DFT results

| Formula | Symmetry | Theory | Superconducting temperature by isotropic Eliashberg theory [K] |
|---|---|---|---|
| ZrTaN | P4/nmm | isotropic Eliashberg theory in PBEsol | 1.0 |
| Ti6AuIn | Pm-3 | isotropic Eliashberg theory in PBEsol | 1.8 |
| Nb2Cr2C3 | C2/m | isotropic Eliashberg theory in PBEsol | 0.8 |